{"compound": "rhombohedral ordered Ga₀.₂₅Al₀.₇₅As", "space_group": "R3m, no. 160", "system": "neutral As vacancy defect (site 2 of 4), in-plane biaxial strain of -2%, (0001) orientation (pseudocubic {111}), 32-atom simulation cell", "method": "DFT-PBEsol", "mean outward shift of the defect site's first shell of neighbours [Å]": -0.248, "largest shift of a host atom [Å]": 0.419}
{"compound": "Mg3Cd2Zn3O8", "space_group": "Pm", "system": "neutral Mg vacancy (site 3 of 3), 32-atom cell", "method": "DFT (r2SCAN)", "mean outward shift of the defect site's first shell of neighbours [Å]": 0.209, "largest shift of a host atom [Å]": 0.301}
{"compound": "cubic Ti-W-Mo-Al compound TiWMoAl", "space_group": "F-43m, no. 216", "system": "neutral Al vacancy defect, calculated in a cell of 32 atoms", "method": "DFT (r2SCAN)", "mean outward shift of the defect site's first shell of neighbours [Å]": -0.219, "largest shift of a host atom [Å]": 0.434}
{"compound": "Bi2WO6", "space_group": "P42/mnm", "system": "neutral Bi vacancy, 36-atom cell", "method": "DFT (r2SCAN)", "mean outward shift of the defect site's first shell of neighbours [Å]": 0.238, "largest shift of a host atom [Å]": 0.381}
{"compound": "triclinic Sr₂AlGeAs", "space_group": "P-1, no. 2", "system": "neutral antisite Ge on the Al sublattice, calculated in a cell of 30 atoms", "method": "DFT (r2SCAN)", "mean outward shift of the defect site's first shell of neighbours [Å]": 0.006, "largest shift of a host atom [Å]": 0.104}
{"compound": "trigonal In₃Al₃PSb₅", "space_group": "P3m1, no. 156", "system": "neutral antisite P on the Sb sublattice (site 2 of 5), calculated in a cell of 36 atoms", "method": "DFT (r2SCAN)", "mean outward shift of the defect site's first shell of neighbours [Å]": -0.218, "largest shift of a host atom [Å]": 0.227}
{"compound": "tetragonal ZrVF₆ (zirconium vanadium fluoride)", "space_group": "I4/mmm, no. 139", "system": "neutral Zr vacancy defect, calculated in a cell of 32 atoms", "method": "DFT (r2SCAN)", "mean outward shift of the defect site's first shell of neighbours [Å]": 0.278, "largest shift of a host atom [Å]": 0.286}
{"compound": "trigonal NbSi₄C₅", "space_group": "P3m1, no. 156", "system": "neutral C vacancy defect (site 5 of 5), calculated in a cell of 70 atoms", "method": "DFT (r2SCAN)", "mean outward shift of the defect site's first shell of neighbours [Å]": 0.127, "largest shift of a host atom [Å]": 0.191}